DFT results

crystal  symmetry  case  functional  result
Hf1 N4 Ti3  C2/m  -  DFT-PBEsol  density of states N(E) averaged over approximately E<sub>F</sub> ± 0.4 eV 0.401 states/eV per atom
Sc2SiGe  Pm  -  rMS-RPBEl  density of states N(E) averaged over approximately E<sub>F</sub> ± 0.4 eV 0.493 states/eV per atom
Al1 Au2 Sc1  Fm-3m  Al-site Cd, site fraction 1/8  r²SCAN+rVV10  density of states N(E) averaged over approximately E<sub>F</sub> ± 0.4 eV 0.411 states/eV per atom
Pt1 Rh2 Sc1  P4/mmm  Sc-site Zr, site fraction 1/8  DFT-r2SCAN  density of states N(E) averaged over approximately E<sub>F</sub> ± 0.4 eV 0.800 states/eV per atom
Cr2 Hf2 N5 Ti1  R-3m  neutral Ti monovacancy, periodic cell with 40 atoms  DFT-PBEsol  density of states N(E) averaged over approximately E<sub>F</sub> ± 0.4 eV 0.391 states/eV per atom; spin polarisation near the Fermi level 21.39 %; maximum site-projected spin moment 2.192 μ_B
Nb2 Sb1 Ti1  P4<sub>2</sub>/mmc  Sb-site Sn, site fraction 1/8  DFT-r2SCAN  density of states N(E) averaged over approximately E<sub>F</sub> ± 0.4 eV 1.040 states/eV per atom
SrMg2AuGa  I4mm  neutral Au-on-Ga antisite, 25-atom cell  optB88-vdW  density of states N(E) averaged over approximately E<sub>F</sub> ± 0.4 eV 0.542 states/eV per atom
C15 Laves phase BaPt<sub>2</sub>  -  Pt-site Cu, site fraction 1/16  DFT-PBEsol  density of states N(E) averaged over approximately E<sub>F</sub> ± 0.4 eV 0.470 states/eV per atom
Ba11Sr3  C2/m  -  DFT-HSE06  density of states N(E) averaged over approximately E<sub>F</sub> ± 0.4 eV 1.534 states/eV per atom
NiCu5In2  P4/mmm  -  HSEsol  density of states N(E) averaged over approximately E<sub>F</sub> ± 0.4 eV 0.281 states/eV per atom
ruthenium tribromide  P6<sub>3</sub>/mcm  neutral interstitial Br, periodic cell with 24 atoms  DFT-r2SCAN  density of states N(E) averaged over approximately E<sub>F</sub> ± 0.4 eV 0.583 states/eV per atom
Hf3 Se6 Te2 Ti1  P2/m  Te-site I, site fraction 1/4  r²SCAN+D3(BJ)  density of states N(E) averaged over approximately E<sub>F</sub> ± 0.4 eV 0.344 states/eV per atom